Formula	Space group	Method	Remark	Electron band mass [m_e]
orthorhombic K2Rb2SeS	Pmn2_1, #31	HSE12s	-	0.30
Hg2Zn3SSe4	R3m	r2SCAN meta-GGA	-	0.06
Ba3MoO6	C2/m	DFT (PBEsol)	-	0.81
trigonal IrLiS2	P-3m1, #164	r2SCAN meta-GGA	doubtful	0.58
MgPb4S4Se	C2/m	r2SCAN meta-GGA	-	0.24
Li3PSe4	I-42m	DFT (PBEsol)	-	1.07
orthorhombic BaO4Br2	Ccce, #68	r²SCAN+D3(BJ)	-	0.67
monoclinic Pb2SrO2Br2	C2/m, #12	r2SCAN meta-GGA	-	0.51
tetragonal HgAgCuI4	I-4, #82	HISS	-	0.32
HfGe5N8	F-43m	DFT (PBEsol)	-	0.20
monoclinic Ag4Ca2Ba2AsP3	Cm, #8	HISS+SOC	doubtful	0.57
rhombohedral ZnPSe3	R-3, #148	r²SCAN+D3(BJ)	-	0.20
Ga3AlP3Sb	R3m	r2SCAN meta-GGA	doubtful: the gap is so narrow that the bands may be inverted	0.14
triclinic AlAgGeSeS3	P1, #1	WC	-	0.57
SnHgS2	R3m	r2SCAN meta-GGA	-	0.18
cubic RhLiAg2H6	Fm-3m, #225	vdW-DF3-opt1	-	0.78
monoclinic ZrNaO3	C2/m, #12	r²SCAN+D3(BJ)	-	1.42
monoclinic ScNa2SbTe4	P2/m, #10	r2SCAN meta-GGA	-	0.21
tetragonal Mg2GeSiAs4	I-4, #82	HSE06 hybrid DFT	doubtful	0.55
rhombohedral Bi2AuK5	R-3m, #166	DFT (PBEsol)	-	0.14
orthorhombic NbSn2ScO6	Amm2, #38	DFT (PBEsol)	doubtful	0.38
Hg3Al3Sb3SO2	Cm	HSEsol	-	0.26
monoclinic K3BrCl2F6	C2/m, #12	DFT (PBEsol)	-	1.19
tetragonal titanium orthosilicate	I-4m2, #119	AM05	doubtful	1.03